Calculated properties

[DFT (PBEsol)] CrN (space group Fm-3m, No. 225), using the NbN cell parameters: mean NN distance = 2.189 Å, average of the 6 shortest interatomic distances from the Cr site = 2.189 Å
[DFT (PBE)] VTiO4 (space group Cmmm, No. 65), [001] axis strained by +4.5%, remaining dimensions unchanged: mean NN distance = 1.974 Å, shortest Ti–neighbor distance in the first coordination shell = 1.987 Å, longest Ti–neighbour distance in the first coordination sphere = 2.037 Å
[DFT (PBEsol)] CoNiSi2 (space group P21), -3.6% uniaxial strain along [100], other dimensions held: mean NN distance = 2.282 Å, shortest Ni–neighbor distance in the first coordination shell = 2.284 Å, longest Ni–neighbour distance in the first coordination sphere = 2.721 Å
[DFT (PBE)] Zn7S2Se5 (space group R3m, No. 160), [0001] axis strained by +2.25%, remaining dimensions unchanged: mean NN distance = 2.450 Å, shortest Zn–neighbor distance in the first coordination shell = 2.388 Å, longest Zn–neighbour distance in the first coordination sphere = 2.522 Å
[DFT (PBEsol)] Fe2O3 (space group R-3c), -4.5% biaxial strain in the (0001) plane, other dimensions held: mean NN distance = 1.810 Å, shortest Fe–neighbor distance in the first coordination shell = 1.810 Å, longest Fe–neighbour distance in the first coordination sphere = 1.896 Å
[DFT (PBEsol)] TiBa2O4 (space group I4/mmm, No. 139), using the Sr2TiO4 cell parameters: mean NN distance = 2.091 Å, average of the 9 shortest interatomic distances from the Ba site = 2.684 Å
[DFT (PBE)] WTeO6, sheet: mean NN distance = 1.855 Å, thickness d from the bottommost to the topmost atom = 6.823 Å, cell length a = 3.753 Å, length of lattice vector b = 3.781 Å, average of the 5 shortest interatomic distances from the Te site = 1.958 Å
[DFT (PBE)] Co3NiGeSi3 (space group R3), on the lattice of Co3PtGeSi3: mean NN distance = 2.354 Å, average of the 13 shortest interatomic distances from the Ni site = 2.632 Å
[DFT (PBEsol)] PbCl2 (space group Fm-3m, No. 225), [110] axis strained by +3%, remaining dimensions unchanged: mean NN distance = 3.009 Å, shortest Pb–neighbor distance in the first coordination shell = 3.009 Å, longest Pb–neighbour distance in the first coordination sphere = 3.049 Å
[DFT (PBEsol)] ZnBeS2 (space group R3m, No. 160), +3% biaxial strain in (0001), no Poisson relaxation: mean NN distance = 2.184 Å, shortest Zn–neighbor distance in the first coordination shell = 2.310 Å, longest Zn–neighbour distance in the first coordination sphere = 2.332 Å
[DFT (PBEsol)] YLaSi2O7 (space group C2), on the lattice of YLuSi2O7: mean NN distance = 1.728 Å, average of the 6 shortest interatomic distances from the La site = 2.360 Å
[rev-vdW-DF2] Zr2Ca2Se3Te3 (space group Amm2, No. 38), using the Pb2Zr2Se3Te3 cell parameters: mean NN distance = 2.808 Å, average of the 2 shortest interatomic distances from the Ca site = 2.988 Å
[DFT (PBE)] TiWRh4 (space group F-43m), on the lattice of TiWCo4: mean NN distance = 2.474 Å, average of the 6 shortest interatomic distances from the Rh site = 2.341 Å
[DFT (PBEsol)] Cd5Se2Te3 (space group I-4m2), +2.4% shear strain between [110] and [001]: mean NN distance = 2.713 Å, shortest Te–neighbor distance in the first coordination shell = 2.785 Å, longest Te–neighbour distance in the first coordination sphere = 2.798 Å
[DFT (PBEsol)] V2Ti3CN4 (space group R3m, No. 160), +3.6% [0001]/[1-100] shear strain: mean NN distance = 2.037 Å, shortest Ti–neighbor distance in the first coordination shell = 2.036 Å, longest Ti–neighbour distance in the first coordination sphere = 2.137 Å
[rev-vdW-DF2] GeBiSb3Te7 (space group P3m1), -4.5% biaxial strain in the (11-20) plane, other dimensions held: mean NN distance = 2.952 Å, shortest Bi–neighbor distance in the first coordination shell = 3.003 Å, longest Bi–neighbour distance in the first coordination sphere = 3.204 Å
[r2SCAN meta-GGA] Mo2WSi6 (space group C222, No. 21), [001] axis strained by -2.4%, remaining dimensions unchanged: mean NN distance = 2.510 Å, shortest Si–neighbor distance in the first coordination shell = 2.499 Å, longest Si–neighbour distance in the first coordination sphere = 2.681 Å
[DFT (PBEsol)] ZrTiN2 (space group R-3m), +3% biaxial strain in the (0001) plane, other dimensions held: mean NN distance = 2.227 Å, shortest N–neighbor distance in the first coordination shell = 2.186 Å, longest N–neighbour distance in the first coordination sphere = 2.289 Å
[DFT (PBE)] Ni4GeSi3 (space group Pm, No. 6), +3% biaxial strain in (001), no Poisson relaxation: mean NN distance = 2.338 Å, shortest Ni–neighbor distance in the first coordination shell = 2.311 Å, longest Ni–neighbour distance in the first coordination sphere = 2.900 Å
[DFT (PBEsol)] Sn2NiCu2Ag3 (space group Pm, No. 6), +4.5% biaxial strain in (001), no Poisson relaxation: mean NN distance = 2.708 Å, shortest Ni–neighbor distance in the first coordination shell = 2.612 Å, longest Ni–neighbour distance in the first coordination sphere = 3.385 Å
[r2SCAN meta-GGA] ZrHfGe2Se8 (space group C222, No. 21), using the HfZrTi2Se8 cell parameters: mean NN distance = 2.567 Å, average of the 6 shortest interatomic distances from the Ge site = 2.585 Å
[DFT (PBE)] TiSnPTe2, sheet: mean NN distance = 2.715 Å, thickness d from the bottommost to the topmost atom = 6.389 Å, cell length a = 3.773 Å, length of lattice vector b = 7.189 Å, average of the 6 shortest interatomic distances from the Sn site = 2.902 Å
[DFT (PBEsol)] Ti2N (space group P-3m1, No. 164), using the Ti2O cell parameters: mean NN distance = 2.066 Å, average of the 6 shortest interatomic distances from the N site = 2.066 Å
[PBE+D3(BJ)] AlBP2 (space group P-3m1), on the lattice of AlBAs2: mean NN distance = 2.147 Å, average of the 3 shortest interatomic distances from the P site = 2.170 Å
[DFT-LDA] NbTaK2O6 (space group R3m, No. 160), ε_biax = -0.75% in the (0001) plane (remark: doubtful): mean NN distance = 2.074 Å, shortest K–neighbor distance in the first coordination shell = 2.737 Å, longest K–neighbour distance in the first coordination sphere = 2.857 Å
[r²SCAN+D3(BJ)] Mo3TaS7Te (space group Cm, No. 8), -1.5% biaxial strain in (100), no Poisson relaxation: mean NN distance = 2.426 Å, shortest S–neighbor distance in the first coordination shell = 2.386 Å, longest S–neighbour distance in the first coordination sphere = 2.443 Å
[DFT (PBEsol)] Sn4S5Se3, sheet, biaxial in-plane strain ε = +1.2%: mean NN distance = 2.612 Å, thickness d from the bottommost to the topmost atom = 3.337 Å, shortest Sn–neighbor distance in the first coordination shell = 2.572 Å, longest Sn–neighbour distance in the first coordination sphere = 2.712 Å
[DFT-LDA] OsNbLi2O6 (space group R3, No. 146), +2.4% biaxial strain in (0001), no Poisson relaxation: mean NN distance = 1.962 Å, shortest Li–neighbor distance in the first coordination shell = 2.087 Å, longest Li–neighbour distance in the first coordination sphere = 2.108 Å
[r2SCAN meta-GGA] InP (space group P63mc), on the lattice of InAs: mean NN distance = 2.640 Å, average of the 4 shortest interatomic distances from the P site = 2.643 Å
[r2SCAN meta-GGA] AgTa2 (space group Cmmm, No. 65), using the Mo2Ag cell parameters: mean NN distance = 2.718 Å, mean distance between the Ta site and its first-shell neighbors = 2.870 Å
[DFT (PBE)] AlGa3N4 (space group Cm, No. 8), +3% biaxial strain in (001), no Poisson relaxation: mean NN distance = 1.971 Å, shortest N–neighbor distance in the first coordination shell = 1.931 Å, longest N–neighbour distance in the first coordination sphere = 2.045 Å
[DFT (PBE)] CoFeVGe (space group F-43m, No. 216), [111] axis strained by -2.25%, remaining dimensions unchanged: mean NN distance = 2.429 Å, shortest Ge–neighbor distance in the first coordination shell = 2.436 Å, longest Ge–neighbour distance in the first coordination sphere = 2.489 Å